Calculated properties

free-standing (01-11) film of 6 cation layers cut from hexagonal (P-3m1) La2O3, 2×1 slab with HCl adsorbed on both sides, 3 per 55 Å² on each, indexed to a 3.9 × 3.9 × 6.1 Å cell by r²SCAN+rVV10 (remark: not checked against measurements; sensitive to the arrangement of H) → mean bond length in cation layer 1 (counted from the face with the higher vacuum level) 2.548 Å, mean bond length in cation layer 2 (counted from the face with the higher vacuum level) 2.448 Å, mean bond length in cation layer 3 (counted from the face with the higher vacuum level) 2.450 Å, mean bond length in cation layer 4 (counted from the face with the higher vacuum level) 2.451 Å, mean bond length in cation layer 5 (counted from the face with the higher vacuum level) 2.448 Å, mean bond length in cation layer 6 (counted from the face with the higher vacuum level) 2.549 Å